When Ge in Si(001) under +3.5% strain exposed to Cl at Δμ_Cl = −0.6 eV is calculated with VASP (PBE), the surface energy σ is 0.923 J/m², the mean surface stress τ is 0.132 N/m, the chemical-potential margin to the nearest phase boundary is 0.27 eV and the energy of segregation is -0.0518 eV. We ran r2SCAN+rVV10 on ZnInIO6 [P42nm, No. 102] and found that its ρ_calc is 6.42 g cm⁻³ and its cohesive energy is 3.65 eV per atom. We ran r2SCAN+rVV10 on Pb2SnF6 [Cmcm] and found that its computed min. direct gap is 3.94 eV. When lithium calcium hydride (LiCaH3) [P4/mbm, No. 127] is calculated with HSE, the computed min. direct gap is 3.56 eV. We ran GGA-PBE on lithium gallium germanide (LiGaGe) [P63mc, No. 186] and found that its ΔHf is -0.27 eV per atom. When the (211) face of holmium nickel phosphide (HoNi4P2) [P42/mnm, No. 136] is calculated with r²SCAN, the energy of hydrogen adsorption with the regularized-restored SCAN (r²SCAN) functional is -0.82 eV, the energy of adsorption of CH3 (r²SCAN meta-GGA) is 0.20 eV and the ΔE(H*) − ΔE(CH3*) computed with r2SCAN is -1.02 eV. When the Rh-on-Ir(111) slab (strain −2%, temperature 180 °C) is calculated with RPBE, the centre of gravity of the d band is -1.94 eV, the minimum exchange energy with the second layer is 0.03 eV and the E_ads(CO) is -1.57 eV. We ran r²SCAN on magnesium scandium tungsten nitride (MgScW3N6) [P-31m, No. 162] and found that its V/N is 10.7 Å³/atom. We ran r²SCAN on niobium vanadium silicide (Nb4VSi3) [P-31m, No. 162] and found that its magnetic moment per atom is 0.00 μB/atom. When MoS2: monolayer MoS2 with 4 O added, structure 8405b5 is calculated with our DFT code (PBEsol), the energy referenced to the starting point is -5.27 eV. We ran PET-MAD on the (010) surface of ErCoGa2 [Cmcm] and found that its non-dissociative CH4 adsorption energy for structures optimised and evaluated with a machine-learning interatomic potential is -0.30 eV. We ran r²SCAN on B3 beryllium sulfide and found that its ΔHf is -1.22 eV per atom. In the lab, it shows a formation enthalpy of -56.1 kcal/mol (298 K).